Calculated properties

BEEF-vdW on rescaled rev-vdW-DF2 geometries predicts that a layer of atomic O on the Ru/Si-terminated CsCl-type RuSi(110) surface (9.6 O atoms/nm²) (remark: the same calculation in rev-vdW-DF2 missed its lab check on pure metals; the layer reconstructs the surface, and other reconstructions may be lower; metastable, as a structure with another adatom moved lies lower) has a mean adsorption energy per O atom, O taken from gaseous H₂O minus H₂, negative if exothermic of -0.14 eV.